DFT results

## SnBiSbS4, substitutional arsenic impurity at the sulfur site (next to 3 Sb and 3 Sn) in a sheet, substitution level 1/16
DFT (PBEsol) results
remark: doubtful: the moment doesn't fit the electron count, so bands are partly filled on this k-mesh
net μ_spin per cell: 0.607 μ_B
maximum site-projected spin moment: 0.059 μ_B

## magnesium cadmium oxide Mg2CdO3 (#139), neutral cadmium vacancy, 30-atom supercell
rSCAN results
net μ_spin per cell: 2 μ_B
maximum site-projected spin moment: 0.244 μ_B

## ordered MoS1.5Se0.5 (#156), neutral molybdenum self-interstitial, 24-atom supercell
r2SCAN meta-GGA results
remark: doubtful: the moment doesn't fit the electron count, so bands are partly filled on this k-mesh
net μ_spin per cell: 0.875 μ_B
maximum site-projected spin moment: 0.386 μ_B

## Ge4SnSiN8 (#160), neutral germanium vacancy (4-fold site), 28-atom supercell
AM05 results
remark: doubtful: the moment doesn't fit the electron count, so bands are partly filled on this k-mesh
net μ_spin per cell: 0.600 μ_B
maximum site-projected spin moment: 0.370 μ_B

## Cd3S2Se (#156), substitutional gallium impurity at the cadmium site (site 5 of 6), substitution level 1/18
DFT-LDA results
remark: doubtful: the moment doesn't fit the electron count, so bands are partly filled on this k-mesh
net μ_spin per cell: 0.556 μ_B
maximum site-projected spin moment: 0.099 μ_B

## LaFe4Sb12 (Im-3), Co substituting for Fe, 12.5% Co
DFT (PBEsol) results
net μ_spin per cell: 0.306 μ_B
maximum site-projected spin moment: 0.092 μ_B

## ordered Sn0.2Si0.8C (#156), neutral carbon self-interstitial, 30-atom supercell
HSE06@PBE results
net μ_spin per cell: 2 μ_B
maximum site-projected spin moment: 0.243 μ_B

## Hf3S5Se (#156), neutral hafnium vacancy (site 2 of 3), 36-atom supercell
DFT-LDA results
remark: doubtful: the moment doesn't fit the electron count, so bands are partly filled on this k-mesh
net μ_spin per cell: 1.193 μ_B
maximum site-projected spin moment: 0.116 μ_B

## Mo4SeTe7 (P3m1), neutral Mo-on-Te antisite (site 5 of 7), 36-atom cell
r2SCAN meta-GGA results
remark: doubtful: the moment doesn't fit the electron count, so bands are partly filled on this k-mesh
net μ_spin per cell: 0.617 μ_B
maximum site-projected spin moment: 0.392 μ_B

## α-LiH2N, substitutional carbon impurity at the nitrogen site, with 25% carbon
r2SCAN meta-GGA results
net μ_spin per cell: 1 μ_B
maximum site-projected spin moment: 0.418 μ_B

## layered LiNbO2, neutral niobium vacancy, 32-atom supercell
HSE06 hybrid DFT results
remark: doubtful
net μ_spin per cell: 0.001 μ_B
maximum site-projected spin moment: 0.001 μ_B

## 2H-MoSe2, substitutional antimony impurity at the molybdenum site, substitution level 1/8
DFT-LDA results
remark: doubtful: the moment doesn't fit the electron count, so bands are partly filled on this k-mesh
net μ_spin per cell: 0.772 μ_B
maximum site-projected spin moment: 0.205 μ_B

## ferroelectric LiTaO3, substitutional nitrogen impurity at the oxygen site, with 8.33% nitrogen
DFT (PBEsol) results
net μ_spin per cell: 0.999 μ_B
maximum site-projected spin moment: 0.497 μ_B

## scandium indium gallium oxide ScInGa2O6 (#164), neutral gallium vacancy, 30-atom supercell
DFT (PBE) results
net μ_spin per cell: 2.996 μ_B
maximum site-projected spin moment: 0.443 μ_B

## ScIn3N4 (Pm), C substituting for N (site 3 of 4), 6.25% C
r2SCAN meta-GGA results
net μ_spin per cell: 1 μ_B
maximum site-projected spin moment: 0.272 μ_B

## InGa3TeSe3 (#156), substitutional phosphorus impurity at the tellurium site, -0.75% biaxial strain in the (0001) plane (indexed on the ordered cell), 1 in 4
PBE+D3(BJ) results
remark: doubtful: the moment doesn't fit the electron count, so bands are partly filled on this k-mesh
net μ_spin per cell: 0.555 μ_B
maximum site-projected spin moment: 0.048 μ_B